* ordered Mg0.5Zn1.5LaAl2 in No. 21, point defect Hg_{Al} (site 1 of 3), 1 out of 12: optB86b-vdW near-Fermi-level density of states (DOS, window half-width ≈ 0.4 eV) 0.367 states/eV per atom
* ordered ScAs0.5Sb0.5 in No. 12: rev-vdW-DF2 near-Fermi-level density of states (DOS, window half-width ≈ 0.4 eV) 0.218 states/eV per atom
* Sn2TaS4Se2 in No. 164, neutral point defect Va_{Ta}, 36 atoms/cell: rVV10 near-Fermi-level density of states (DOS, window half-width ≈ 0.4 eV) 0.320 states/eV per atom
* Ni6SiSb in No. 123, point defect Bi_{Si}, 1 out of 4: hybrid DFT (HSE06) near-Fermi-level density of states (DOS, window half-width ≈ 0.4 eV) 0.392 states/eV per atom